First-principles data

Crystal & Symmetry & System & Method & Result \\
\hline
WMoS4 & - & free-standing 2D crystal, +3% uniaxial strain in its plane, at right angles to a shortest lattice vector, other dimensions held & GGA-PBEsol & strain-induced change in total energy 10.61 meV per atom; σ2D (uniaxial, tensile positive) 4.004 N/m \\
orthorhombic cesium peroxide (CsO) & Immm, no. 71 & +1% biaxial strain in the (100) plane & vdW-DF-C09 & strain-induced change in total energy 0.917 meV per atom; mean in-plane stress (negative in compression) 0.617 GPa \\